DFT results

[r2SCAN] amorphous Ga-Zn oxide (Ga:Zn = 2:1), Zn atom (bonded to 4 O; 3.99 Å from the defect) at interstitial H (charge -1; as H on metal; nearest metals Ga at 1.6 Å, Ga at 2.5 Å, Ga at 2.9 Å, Ga at 3.0 Å and Ga at 3.2 Å) (remark: not checked against measurements; a learned potential made the glass; usually not the lowest form at this charge; without the cell's charged background, about 0.2 eV higher per unit of positive charge; with the core hole its sign may differ): initial-state contribution to the Zn 1s binding energy shift from the average over Zn atoms in the defect-free film = -0.53 eV, Zn 1s binding energy shift without final-state effects, relative to the same atom in the absence of the defect = 0.06 eV
[r2SCAN] amorphous Ga-Zn oxide (Ga:Zn = 1:5), Zn atom (neighbours O at 1.86, 1.98, 2.05 and 2.12 Å; nearest metal Ga at 2.50 Å; 2.67 Å from the defect) at an O vacancy (charge +2; the missing O was bonded to 1 Ga and 2 Zn; nearest metals Zn at 2.0 Å, Zn at 2.7 Å, Ga at 2.7 Å, Zn at 2.8 Å and Zn at 3.0 Å) (remark: not checked against measurements; a learned potential made the glass; includes a lasting rearrangement of the glass; without the cell's charged background, about 0.2 eV higher per unit of positive charge; with the core hole its sign may differ): initial-state contribution to the Zn 1s binding energy shift from the average over Zn atoms in the defect-free film = 0.65 eV, Zn 1s binding energy shift without final-state effects, relative to the same atom in the absence of the defect = 0.85 eV
[r2SCAN] amorphous oxide with a metal composition of In:Ga:Zn = 2:3:1, Zn atom (bonded to 6 O; to 5 O without the defect; 2.23 Å from the defect) at an O vacancy (charge +2; the missing O was bonded to 1 In, 2 Ga and 1 Zn; nearest metals In at 2.0 Å, Ga at 2.0 Å, Zn at 2.2 Å, Ga at 2.4 Å and Ga at 3.4 Å) (remark: not checked against measurements; a learned potential made the glass; includes a lasting rearrangement of the glass; without the cell's charged background, about 0.2 eV higher per unit of positive charge; with the core hole its sign may differ): initial-state contribution to the Zn 1s binding energy shift from the average over Zn atoms in the defect-free film = -0.22 eV, Zn 1s binding energy shift without final-state effects, relative to the same atom in the absence of the defect = -0.38 eV
[r2SCAN] amorphous In-Ga-Zn oxide (In:Ga:Zn = 1:3:6), Zn atom (bonded to 4 O; 3.08 Å from the defect) at an O vacancy holding two H (charge +2; as one H on metal and a hydroxyl; the missing O was bonded to 4 Zn; nearest metals Zn at 1.8 Å, Zn at 2.1 Å, Zn at 2.7 Å, Zn at 2.9 Å and Ga at 3.5 Å) (remark: not checked against measurements; a learned potential made the glass; without the cell's charged background, about 0.2 eV higher per unit of positive charge; with the core hole its sign may differ): initial-state contribution to the Zn 1s binding energy shift from the average over Zn atoms in the defect-free film = 0.35 eV, Zn 1s binding energy shift without final-state effects, relative to the same atom in the absence of the defect = -0.04 eV
[r2SCAN] amorphous oxide with a metal composition of In:Ga:Zn = 5:1:6, Zn atom (bonded to 4 O; 3.59 Å from the defect) at an O vacancy (charge 0; the missing O was bonded to 2 In and 2 Zn; nearest metals In at 1.7 Å, Zn at 1.7 Å, In at 2.4 Å, Zn at 2.7 Å and Zn at 3.1 Å) (remark: not checked against measurements; a learned potential made the glass; with the core hole its sign may differ): initial-state contribution to the Zn 1s binding energy shift from the average over Zn atoms in the defect-free film = -0.35 eV, Zn 1s binding energy shift without final-state effects, relative to the same atom in the absence of the defect = 0.13 eV
[r2SCAN] amorphous Ga-Zn oxide (Ga:Zn = 1:2), Zn atom (bonded to 4 O; 3.87 Å from the defect) at interstitial H (charge -1; as H on metal; nearest metals Zn at 1.6 Å, Zn at 1.7 Å, Zn at 2.9 Å, Zn at 3.1 Å and Ga at 3.2 Å) (remark: not checked against measurements; a learned potential made the glass; usually not the lowest form at this charge; without the cell's charged background, about 0.2 eV higher per unit of positive charge; with the core hole its sign may differ): initial-state contribution to the Zn 1s binding energy shift from the average over Zn atoms in the defect-free film = -0.17 eV, Zn 1s binding energy shift without final-state effects, relative to the same atom in the absence of the defect = -0.20 eV
[r2SCAN] amorphous oxide with a metal composition of In:Ga:Zn = 1:4:1, Zn atom (bonded to 4 O; 2.63 Å from the defect) at interstitial H (charge +1; as a hydroxyl; nearest metals Zn at 2.5 Å, Ga at 2.5 Å, Ga at 2.6 Å, Zn at 2.6 Å and Ga at 2.7 Å) (remark: not checked against measurements; a learned potential made the glass; without the cell's charged background, about 0.2 eV higher per unit of positive charge; with the core hole its sign may differ): initial-state contribution to the Zn 1s binding energy shift from the average over Zn atoms in the defect-free film = 0.21 eV, Zn 1s binding energy shift without final-state effects, relative to the same atom in the absence of the defect = -0.04 eV
[r2SCAN] a-InGaZnO₄ (cooling rate 3 K/ps), Zn atom (bonded to 3 O and 1 H; to 4 O without the defect; 1.65 Å from the defect) at an O vacancy holding one H (charge -1; as H on metal; the missing O was bonded to 2 In and 1 Zn; nearest metals In at 1.8 Å, In at 1.9 Å, Zn at 2.2 Å, Ga at 3.3 Å and Zn at 3.5 Å) (remark: not checked against measurements; a learned potential made the glass; it may ionize in a larger cell; metals trap two of the electrons, and in HSE06 such forms are almost never as stable as charge +1; without the cell's charged background, about 0.2 eV higher per unit of positive charge; with the core hole its sign may differ): initial-state contribution to the Zn 1s binding energy shift from the average over Zn atoms in the defect-free film = 0.66 eV, Zn 1s binding energy shift without final-state effects, relative to the same atom in the absence of the defect = 0.10 eV